DFT results

TaPtS4 in P2/m
functional: PBE+D3(BJ)
formation energy per atom: -0.68 eV atom⁻¹

FeCo2Si6 in P-3m1
functional: LDA
remark: doubtful: it includes the strain energy of another functional's geometry
formation energy per atom: -0.55 eV atom⁻¹

Ti2TaCo3 in Cm
functional: PBEsol
formation energy per atom: -0.19 eV atom⁻¹

TaSn4S9Se in P3m1
functional: PBE+D3(BJ)
formation energy per atom: -0.60 eV atom⁻¹

SbB2N3 in P6_3/mcm
functional: rev-vdW-DF2
formation energy per atom: -0.40 eV atom⁻¹

Pt2Ir2GeSi3 in Pm
functional: revPBE
formation energy per atom: -0.59 eV atom⁻¹

CaCdSn in P-62m
functional: PBE+D3(BJ)
formation energy per atom: -0.54 eV atom⁻¹

Hf2NbNiSi4 in Pm
functional: r²SCAN
formation energy per atom: -0.53 eV atom⁻¹

InGaAsBi in Pmm2
functional: PBE
formation energy per atom: -0.08 eV atom⁻¹

Tl6TaNbO8 in Amm2
functional: PBE
formation energy per atom: -1.58 eV atom⁻¹

TiNbWN3 in Imm2
functional: PBE
formation energy per atom: -0.88 eV atom⁻¹

PbAl2ZrO6 in R32
functional: PBE
remark: doubtful: it includes the strain energy of another functional's geometry
formation energy per atom: -2.58 eV atom⁻¹